{"compound": "O substituted for the threefold N of a dangling bond backed by two Si and one Ga, near the interface of Si3N4 with the polar faces of Al0.25Ga0.75N", "system": "1.4 Å into the amorphous Si3N4 from interface 1, the metal face, (0001), of Al0.25Ga0.75N against Si3N4", "method": "DFT (r2SCAN)", "remark": "one site in one model; one charge is only metastable; the glass itself may hold the carrier; the defect moves or rebonds away from this site; the carrier is trapped on other atoms nearby; the same calculation in HSE06 missed its lab check", "+1/0 CTL relative to the Al0.25Ga0.75N VBM [eV]": 0.63}
{"compound": "O vacancy near the SiO2/polar-Al0.25Ga0.75N interfaces", "system": "1.8 Å into the amorphous SiO2 from interface 2, the N face, (000-1), of Al0.25Ga0.75N against SiO2, at a site bonded to 1 Ga + 1 Si", "method": "HISS", "remark": "one site in one model; a metastable level in HSE06; the defect moves or rebonds away from this site; not converged with the cell's size; the same calculation in HSE06 missed its lab check", "+2/+1 CTL relative to the Al0.25Ga0.75N VBM [eV]": 3.52, "+1/0 CTL relative to the Al0.25Ga0.75N VBM [eV]": 1.68}